Sb<sub>4</sub>SiSe<sub>4</sub> [P-3m1, no. 164]
functional: r2SCAN+rVV10
computed bandgap: 0.00 eV

Pb8RhSn7Te16 [P1]
functional: r2SCAN+rVV10
formation energy from the elements: -0.33 eV atom⁻¹

Ti2ZnN [P63/mmc]
functional: r2SCAN+rVV10
magnetization M: 0.00 μB/atom

ordered Hg<sub>0.5</sub>Cd<sub>0.5</sub>Te<sub>0.5</sub>S<sub>0.5</sub> [R3m, no. 160]
functional: r2SCAN+rVV10
magnetization M: 0.00 μB/atom

ZnMg<sub>2</sub>SeS<sub>2</sub> [Cmc2<sub>1</sub>, no. 36], (110) surface
functional: r2SCAN+rVV10
surface energy: 0.61 J/m2

SnTi<sub>9</sub>O<sub>20</sub> [C2/m, no. 12]
functional: TASK
computed bandgap: 2.63 eV

Y2CoNi5 [R3m]
functional: DFT-r2SCAN
average volume per atom: 14.2 Å3/atom

SbSe<sub>2</sub> [C2/m, no. 12]
functional: r2SCAN+D4
mass per unit volume: 5.58 g/cm³
E<sub>compound</sub> − E<sub>competing</sub> phases: -1 meV per atom

ordered ZnSn<sub>0.5</sub>Ge<sub>0.5</sub>N<sub>2</sub> [Pmn2<sub>1</sub>, no. 31]
functional: DFT-HSE06
computed bandgap: 1.94 eV

SnTi<sub>2</sub>O<sub>6</sub> [Pnnm, no. 58]
functional: DFT-r2SCAN
computed bandgap: 2.28 eV

InY<sub>4</sub>Te<sub>3</sub> [Cmmm, no. 65], (010) surface
functional: DFT-r2SCAN
surface energy: 0.57 J/m2

MnRb<sub>3</sub>Br<sub>5</sub> [I4/mcm, no. 140], (100) surface
functional: DFT-r2SCAN
IP: 5.64 eV